First-principles data

[DFT (r2SCAN)] Hf1.25Sc3.75Ga3 in No. 193, chemically disordered alloy: mixing energy = 2.1 meV/atom, interaction parameter = 0.018 eV per shared site, net spin moment = 0.00 μB/atom, density = 6.09 g/cm³, volume above Vegard's law = -0.6 %